First-principles data

MACE-MPA-0 (machine-learned potential) gives trigonal GaInAl₂O₆ in P3̄m1, #164 a formation energy from the elements of -2.47 eV/atom.
PBE+D3(BJ) gives Cu2WS2Se2 in Fmm2 (-0.8% uniaxial strain along [010]) an atomic volume of 21.6 Å3/atom.
DFT-PBEsol predicts that trigonal TaWMo₃P₅ in P3m1, #156 has a formation energy from the elements of -0.75 eV/atom.
GW (G₀W₀@PBE) gives rock-salt SrO in Fm-3m (at 8 GPa) a computed smallest valence-to-conduction band gap at the same k-point of 4.969 eV. In experiments on SrO (NaCl type, Fm-3m) at ambient pressure, the smallest direct gap is 5.79 eV (single crystal, 2 K, direct gap at X point).